La3SbPN [P21/m] | r²SCAN+rVV10 | La 5d electron count per atom (filled states) 1.8 | barycentre of the filled part of the La 5d band referenced to the Fermi energy -2.42 eV | La 4f electron count per atom (filled states) 0.2 | barycentre of the filled part of the La 4f band referenced to the Fermi energy -1.63 eV | Sb 5s electron count per atom (filled states) 1.6 | barycentre of the filled part of the Sb 5s band referenced to the Fermi energy -8.32 eV
Bi2PtIrO8 [P2/m] | r2SCAN | Bi 6s electron count per atom (filled states) 1.6 | barycentre of the filled part of the Bi 6s band referenced to the Fermi energy -8.75 eV | Bi 6p electron count per atom (filled states) 1.2 | barycentre of the filled part of the Bi 6p band referenced to the Fermi energy -5.09 eV | Pt 5d electron count per atom (filled states) 7.6 | barycentre of the filled part of the Pt 5d band referenced to the Fermi energy -4.01 eV
C<sub>22</sub>H<sub>16</sub>N<sub>2</sub>O<sub>2</sub> [P-1, #2] | r²SCAN+rVV10 | N 2p electron count per atom (filled states) 3.5 | occupied N 2p band center relative to the valence band maximum -6.81 eV
Sc3IrGa5 [Amm2] | r2SCAN | Ga 4p electron count per atom (filled states) 2.4 | barycentre of the filled part of the Ga 4p band referenced to the Fermi energy -3.28 eV
Rh<sub>3</sub>LaAs [I4mm, #107] | r2SCAN | La 5d electron count per atom (filled states) 2.0 | barycentre of the filled part of the La 5d band referenced to the Fermi energy -2.58 eV | La 4f electron count per atom (filled states) 0.2 | barycentre of the filled part of the La 4f band referenced to the Fermi energy -1.56 eV | Rh 4d electron count per atom (filled states) 8.3 | barycentre of the filled part of the Rh 4d band referenced to the Fermi energy -2.27 eV
Ba<sub>5</sub>Sb<sub>3</sub>O [I4/mcm, #140] | r²SCAN+rVV10 | O 2p electron count per atom (filled states) 5.3 | occupied O 2p band center relative to the valence band maximum -3.09 eV
AuCsSe [Cmcm, #63] | r²SCAN+rVV10 | Cs 5p electron count per atom (filled states) 6.0 | occupied Cs 5p band center relative to the valence band maximum -8.66 eV | Au 5d electron count per atom (filled states) 9.6 | occupied Au 5d band center relative to the valence band maximum -3.40 eV | Se 4p electron count per atom (filled states) 4.9 | occupied Se 4p band center relative to the valence band maximum -2.40 eV
BiTi<sub>3</sub>Hf [C2/m, #12] | r2SCAN | Bi 6p electron count per atom (filled states) 3.8 | barycentre of the filled part of the Bi 6p band referenced to the Fermi energy -3.37 eV
TaRbOBr<sub>2</sub>Cl<sub>2</sub> [C2, #5] | r²SCAN+rVV10 | Br 4p electron count per atom (filled states) 5.4 | occupied Br 4p band center relative to the valence band maximum -1.30 eV | Cl 3p electron count per atom (filled states) 5.4 | occupied Cl 3p band center relative to the valence band maximum -2.09 eV
AlNiCa [Pbcm, #57] | r2SCAN | Ni 3d electron count per atom (filled states) 9.0 | barycentre of the filled part of the Ni 3d band referenced to the Fermi energy -1.81 eV | Al 3p electron count per atom (filled states) 2.8 | barycentre of the filled part of the Al 3p band referenced to the Fermi energy -2.80 eV
UAc<sub>2</sub>LiSe<sub>6</sub> [R3, #146] | r²SCAN+rVV10 | Se 4p electron count per atom (filled states) 4.5 | occupied Se 4p band center relative to the valence band maximum -1.82 eV
Y3Al3Sn2 [Cmcm] | r2SCAN | Sn 5p electron count per atom (filled states) 2.9 | barycentre of the filled part of the Sn 5p band referenced to the Fermi energy -3.15 eV
TiU<sub>2</sub>Cs<sub>2</sub>S<sub>6</sub> [C2/m, #12] | r²SCAN+rVV10 | Cs 5p electron count per atom (filled states) 6.0 | barycentre of the filled part of the Cs 5p band referenced to the Fermi energy -9.84 eV | U 6d electron count per atom (filled states) 2.3 | U 5f electron count per atom (filled states) 2.9 | barycentre of the filled part of the U 5f band referenced to the Fermi energy -0.98 eV | Ti 3d electron count per atom (filled states) 2.6
La2NiZrS5 [Cmc21] | r2SCAN | S 3p electron count per atom (filled states) 4.6 | barycentre of the filled part of the S 3p band referenced to the Fermi energy -3.98 eV
C<sub>14</sub>H<sub>9</sub>ClN<sub>2</sub> [P2<sub>1</sub>, #4] | r²SCAN+rVV10 | C 2p electron count per atom (filled states) 2.8 | occupied C 2p band center relative to the valence band maximum -4.79 eV | H 1s electron count per atom (filled states) 0.7 | occupied H 1s band center relative to the valence band maximum -5.69 eV | N 2p electron count per atom (filled states) 3.5 | occupied N 2p band center relative to the valence band maximum -3.65 eV
InZnZr<sub>2</sub> [P4/mmm, #123] | r2SCAN | In 5p electron count per atom (filled states) 2.3 | barycentre of the filled part of the In 5p band referenced to the Fermi energy -2.78 eV
NbCs<sub>5</sub>S<sub>4</sub>Br<sub>2</sub> [Amm2, #38] | r²SCAN+rVV10 | Cs 5p electron count per atom (filled states) 6.0 | occupied Cs 5p band center relative to the valence band maximum -7.51 eV | Nb 4d electron count per atom (filled states) 3.8 | S 3p electron count per atom (filled states) 4.9 | occupied S 3p band center relative to the valence band maximum -1.11 eV | Br 4p electron count per atom (filled states) 5.8
K3La2CeS6 [C2/m] | r²SCAN+rVV10 | K 3p electron count per atom (filled states) 6.0 | occupied K 3p band center relative to the valence band maximum -14.40 eV | La 5d electron count per atom (filled states) 1.7 | La 4f electron count per atom (filled states) 0.2 | occupied La 4f band center relative to the valence band maximum -2.50 eV | Ce 5d electron count per atom (filled states) 1.7
GaMg<sub>2</sub>Ge [Amm2, #38] | r2SCAN | Ge 4p electron count per atom (filled states) 3.7 | barycentre of the filled part of the Ge 4p band referenced to the Fermi energy -3.24 eV
SrLa7Cu4Sn4O24 [Pm] | r2SCAN | Sn 5s electron count per atom (filled states) 0.6 | barycentre of the filled part of the Sn 5s band referenced to the Fermi energy -7.25 eV | Sn 5p electron count per atom (filled states) 0.9 | barycentre of the filled part of the Sn 5p band referenced to the Fermi energy -4.63 eV | O 2p electron count per atom (filled states) 5.0 | barycentre of the filled part of the O 2p band referenced to the Fermi energy -2.91 eV
TaAgO<sub>3</sub> [P4/mbm, #127] | r2SCAN | Ag 4d electron count per atom (filled states) 9.9 | occupied Ag 4d band center relative to the valence band maximum -1.50 eV | Ta 5d electron count per atom (filled states) 2.3 | occupied Ta 5d band center relative to the valence band maximum -4.76 eV | O 2p electron count per atom (filled states) 4.9 | occupied O 2p band center relative to the valence band maximum -3.31 eV
CuAuSi [F-43m] | r2SCAN | Cu 3d electron count per atom (filled states) 9.7 | barycentre of the filled part of the Cu 3d band referenced to the Fermi energy -3.32 eV | Au 5d electron count per atom (filled states) 9.6 | barycentre of the filled part of the Au 5d band referenced to the Fermi energy -5.71 eV | Si 3p electron count per atom (filled states) 3.3 | barycentre of the filled part of the Si 3p band referenced to the Fermi energy -4.26 eV
VNiAsO<sub>6</sub> [P-31c, #163] | r²SCAN+U | As 4p electron count per atom (filled states) 1.1 | occupied As 4p band center relative to the valence band maximum -5.70 eV | O 2p electron count per atom (filled states) 4.9 | occupied O 2p band center relative to the valence band maximum -2.88 eV
MnVTiN [I4mm, #107] | r2SCAN | N 2p electron count per atom (filled states) 4.2 | barycentre of the filled part of the N 2p band referenced to the Fermi energy -5.70 eV